Computed values

GGA-PBEsol run on monoclinic GdNbO4(110) slab, 4.8 Å thick film finished: average distance from each atom to its closest neighbor = 1.931 Å, slab thickness d between the centres of the outermost atoms = 4.089 Å, smallest interatomic separation = 1.814 Å
r2SCAN meta-GGA run on Ta2MoCrN4 in P-6m2, (11-20) surface, 7.1 Å film finished: average distance from each atom to its closest neighbor = 2.051 Å, slab thickness d between the centres of the outermost atoms = 5.579 Å, smallest interatomic separation = 1.898 Å
r2SCAN meta-GGA run on V8W in I4/mmm, (101) surface, 5.7 Å film finished: average distance from each atom to its closest neighbor = 2.454 Å, slab thickness d between the centres of the outermost atoms = 4.399 Å, smallest interatomic separation = 2.434 Å
r2SCAN meta-GGA run on tetragonal NbRu3Ge2(110) slab in P4/mmm, No. 123, 6.3 Å thick film finished: average distance from each atom to its closest neighbor = 2.580 Å, slab thickness d between the centres of the outermost atoms = 4.571 Å, smallest interatomic separation = 2.501 Å
r2SCAN meta-GGA run on hexagonal Pt3Al2(0001) slab in P63/mmc, No. 194, 6.5 Å thick film finished: average distance from each atom to its closest neighbor = 2.521 Å, slab thickness d between the centres of the outermost atoms = 4.040 Å, smallest interatomic separation = 2.475 Å
r2SCAN meta-GGA run on Hf2Ni2GaBi in I-42d, (100) surface, 8.5 Å film finished: average distance from each atom to its closest neighbor = 2.491 Å, slab thickness d between the centres of the outermost atoms = 7.156 Å, smallest interatomic separation = 2.450 Å
r2SCAN meta-GGA run on tetragonal AgCu2PSe4(100) slab in I-42m, No. 121, 14.3 Å thick film finished: average distance from each atom to its closest neighbor = 2.312 Å, slab thickness d between the centres of the outermost atoms = 14.41 Å, smallest interatomic separation = 2.169 Å
r2SCAN meta-GGA run on rhombohedral BaRh2Sb(10-10) slab in R-3m, No. 166, 5.2 Å thick film finished: average distance from each atom to its closest neighbor = 2.625 Å, slab thickness d between the centres of the outermost atoms = 3.922 Å, smallest interatomic separation = 2.476 Å
r2SCAN meta-GGA run on trigonal Ru3Ir2Ni(11-20) slab in P3m1, No. 156, 8.1 Å thick film finished: average distance from each atom to its closest neighbor = 2.520 Å, slab thickness d between the centres of the outermost atoms = 6.588 Å, smallest interatomic separation = 2.394 Å
HSE06 hybrid DFT run on MgZn2O3 in Pmn21, (100) surface, 9.7 Å film finished: average distance from each atom to its closest neighbor = 1.925 Å, slab thickness d between the centres of the outermost atoms = 8.058 Å, smallest interatomic separation = 1.849 Å
HSE06 hybrid DFT run on monoclinic InGa4AlSb6(010) slab in Cm, No. 8, 19.6 Å thick film finished: average distance from each atom to its closest neighbor = 2.660 Å, slab thickness d between the centres of the outermost atoms = 18.31 Å, smallest interatomic separation = 2.605 Å
r2SCAN meta-GGA run on monoclinic Mg2Pd2In3(100) slab in C2/m, No. 12, 4.6 Å thick film finished: average distance from each atom to its closest neighbor = 2.602 Å, slab thickness d between the centres of the outermost atoms = 2.937 Å, smallest interatomic separation = 2.532 Å